DFT results

crystal; symmetry; system; theory; remark; work function [eV]
Zn2Co3Nb2; No. 166; (0001) facet, thickness t = 12.6 Å; r²SCAN+rVV10; -; 4.74
Sn4CuCo; -; slab model of the (11-20) surface, thickness ≈ 9 Å, indexed as {110} in the underlying cubic cell, Al substituted for the outermost Sn; DFT-HSE06; -; 4.28
Al3Ni2V; No. 123; (110) facet, thickness t = 3.9 Å; DFT-r2SCAN; -; 4.48
Pd4SrSi2; No. 136; (001) facet, thickness t = 9.4 Å; HSE12s; -; 3.59
CuPd3; No. 194; (0001) facet, thickness t = 6.7 Å; BEEF-vdW; -; 5.36
Bi2Hg; No. 164; (10-10) facet, thickness t = 7.8 Å; rVV10; doubtful; 4.31
PtNbSi; No. 62; (010) facet, thickness t = 3.8 Å; r²SCAN+SOC; -; 4.52
SnW2Te2S2Se2; -; freestanding sheet; HSEsol; doubtful: this k-mesh is coarse for a metal; 5.07
GaMg4Ba5; No. 123; (110) facet, thickness t = 8.8 Å; DFT-PBEsol; -; 2.62
AuZn5; P21/m; (010) surface, 4.0 Å film; DFT-HSE06; doubtful; 3.75
La2PdGa10; -; (101) film, about 13 Å thick (on the ordered crystal's own axes), with Al for the outermost Ga; DFT-r2SCAN; -; 4.08
RhBa2; No. 164; (11-20) facet, thickness t = 6.6 Å; DFT-r2SCAN; -; 2.18
Sc4TiIn5; P4/mmm; (110) surface, 6.6 Å film; DFT-HSE06; -; 3.89
Pd4RuSc5; No. 123; (110) facet, thickness t = 4.6 Å; DFT-r2SCAN; -; 3.56
MoVS4; -; sheet; WC; -; 6.04
SrAu2Ga2Sn; -; (11-20) film, about 9 Å thick; DFT-HSE06; -; 3.80
WTa11; No. 65; (010) facet, thickness t = 20.8 Å; HISS; -; 5.05
ZnNiCoZr; No. 216; (110) facet, thickness t = 6.3 Å; DFT-HSE06; -; 4.05
Pd3Pt5; No. 123; (110) facet, thickness t = 9.8 Å; optB88-vdW; -; 5.69
L10 NiCo; No. 123; (110) facet, thickness t = 6.9 Å; TM; -; 4.75
YMn2GeSi; -; (100) film, about 8 Å thick, with Fe for the outermost Mn; DFT-PBEsol; -; 4.06
AlCu2LaMg; No. 119; (100) facet, thickness t = 6.2 Å; HSEsol; -; 3.40
YMg5; No. 123; (101) facet, thickness t = 16.7 Å; DFT (LDA); -; 3.73
Cu2Au; No. 141; (001) facet, thickness t = 11.5 Å; DFT-HSE06; doubtful: the k-mesh, or the interpolation on it, may be too coarse; 4.73